Simulation summary

At the r2SCAN level, AgPt₂Zn₂Ga₂ in R3̄m shows an E_form of -0.44 eV atom⁻¹.
According to HSE06, Al₃Ga₂As₅ in Imm2 has an E_form of -0.56 eV atom⁻¹.
According to LAK, MgAg₃B in P6₃/mmc (remark: doubtful: it includes the strain energy of another functional's geometry) has an E_form of 0.44 eV atom⁻¹.
At the SevenNet-l3i5 (machine-learned potential) level, ScSb2Se2S2Br in C2/m shows an E_form of -0.82 eV atom⁻¹.
At the r²SCAN+rVV10 level, Rh₂Cu₃ in I4/mmm (remark: doubtful: it includes the strain energy of another functional's geometry) shows an E_form of 0.10 eV atom⁻¹.
At the PBEsol level, YRhAuCu in Pmmm shows an E_form of -0.53 eV atom⁻¹.
According to r²SCAN+rVV10, TiMoS4 in R3m (remark: doubtful: it includes the strain energy of another functional's geometry) has an E_form of -1.22 eV atom⁻¹.
At the LDA level, Cd₅HgSe₃Te₃ in P3m1 shows an E_form of -0.37 eV atom⁻¹.
At the MACE-MPA-0 (machine-learned potential) level, Ba2ZnO3 in Immm shows an E_form of -2.21 eV atom⁻¹.
At the LDA level, Sc₂SeTe in R3̄m shows an E_form of -1.54 eV atom⁻¹.
At the TM level, InNi₂Si₂ in I4/mmm shows an E_form of -0.23 eV atom⁻¹.
According to WC, Pb₂SnCdSe₄ in Pm (remark: doubtful: it includes the strain energy of another functional's geometry) has an E_form of -0.38 eV atom⁻¹.